First-principles data

compound, symmetry, system, functional, remark, result
low quartz (silicon(IV) oxide), -, "iron in an interstitial position (Fe(i)), M_tot = 4 μ_B at q = +2, M_tot = 3 μ_B at q = +1", HSE06, one vibration describes it poorly; such values missed their lab check, "Huang Rhys factor (charge +2, from the geometry of charge +1) 48; effective phonon energy (charge +2, along the +2/+1 configuration coordinate) 15 meV; Huang Rhys factor (charge +1, from the geometry of charge +2) 65; effective phonon energy (charge +1, along the +2/+1 configuration coordinate) 14 meV; emission width at 0 K (electron capture at charge +2) 0.52 eV"
monoclinic hafnium(IV) oxide, No. 14, "osmium atom occupying a hafnium lattice site (Os(Hf)), M_tot = 0 μ_B at q = -2, M_tot = 1 μ_B at q = -3", HSE06, a lower electronic state was found; one charge is never the lowest (negative U); one vibration describes it poorly; such values missed their lab check, "Huang Rhys factor (charge -2, from the geometry of charge -3) 93; effective phonon energy (charge -2, along the -2/-3 configuration coordinate) 21 meV; effective phonon energy (charge -3, along the -2/-3 configuration coordinate) 21 meV"